Within DD-r²SCANH, a neutral In-site vacancy (site 2 of 2) in ordered In0.25Ga0.25Al0.5N (P3m1) (calculated in a cell of 48 atoms) is found to have a computed E_gap (HOMO-LUMO) of 0.974 eV, a total magnetization of the cell of 3 μB and a maximum spin magnetic moment on a single atom of 0.694 μB.

Nb2WSi2 (niobium tungsten silicide) (P4/mbm) was studied in BEEF-vdW (remark: doubtful: it includes the strain energy of another functional's geometry), where its formation energy per atom equals -0.50 eV/atom.

The (110) surface of Sr-Mg-La-In compound SrMgLaIn (P4mm) (8.4 Å slab) was studied in r²SCAN+SOC (remark: doubtful: it includes the strain energy of another functional's geometry), where its surface energy equals 0.65 J/m^2.

Within DFT (PBEsol), Hf at the Ta position (site 2 of 2) in Ta3Ti2VC6 (tantalum titanium vanadium carbide) (P-1) (sublattice concentration 1/6) is found to have a density of electronic states g(E) within roughly 0.4 eV on either side of the Fermi level of 0.344 states/eV per atom.

Mo substituting for V in VFe4AlSi2 (R-3m) (1 in 4) was studied in DFT (PBEsol) (remark: doubtful: the moment doesn't fit the electron count, so bands are partly filled on this k-mesh), where its total magnetization of the cell equals 0.834 μB and its maximum spin magnetic moment on a single atom equals 0.095 μB.

Within MACE-MPA-0+D3(BJ) (machine-learned potential), Pb at the Sn position in Hf2SnS3Se3 (P3m1) (sublattice concentration 1/4) is found to have a substitution energy of 1.43 eV.

Within TM, the Ti-Ir-Co compound TiIrCo4 (F-43m) (remark: doubtful) is found to have a density of electronic states g(E) within roughly 0.4 eV on either side of the Fermi level of 1.166 states/eV per atom, a DOS spin polarization near E_F of -55.44 % and a maximum spin magnetic moment on a single atom of 1.608 μB.

Within DFT (r2SCAN), the (11-20) surface of HfTiN2 (R-3m) (9.3 Å film) is found to have a work function φ of 2.87 eV.

Within hybrid DFT (HSE06), the Sc-Ag-Ga compound Sc2AgGa (P4/mmm) is found to have a density of electronic states g(E) within roughly 0.4 eV on either side of the Fermi level of 0.484 states/eV per atom.

The (10-10) surface of Fe-Ga-Al compound FeGa2Al6 (P-62m) (12.1 Å slab) was studied in MS-B86bl (remark: doubtful: it includes the strain energy of another functional's geometry), where its surface energy equals 0.91 J/m^2.

The (0001) surface of Ir-Rh compound Ir2Rh (P-3m1) (19.8 Å slab) was studied in HSEsol, where its work function φ equals 5.67 eV.

the Zr-Cu-Ga compound ZrCuGa (P-6m2) was studied in hybrid DFT (HSE06), where its density of electronic states g(E) within roughly 0.4 eV on either side of the Fermi level equals 0.295 states/eV per atom.

A (110) film of ScPtAgZn (about 9 Å thick, with Cd for the outermost Ag) was studied in DFT (r2SCAN), where its work function φ equals 3.95 eV.

Within hybrid DFT (HSE06), the (010) surface of RbAu2AsS4 (I222) (11.8 Å slab) is found to have a mean nearest-neighbour distance of 2.396 Å, an extent of the slab's atomic coordinates along the surface normal of 11.04 Å and a shortest interatomic distance of 2.194 Å.

Within WC, CuAlSeTe (Cc) (remark: doubtful: it includes the strain energy of another functional's geometry) is found to have a formation energy per atom of -0.39 eV/atom.

Within r²SCAN+D3(BJ)-ATM, the (100) surface of SrMg2O3 (strontium magnesium oxide) (Immm) (5.0 Å slab) is found to have an E_vac − E_CBM of 2.17 eV.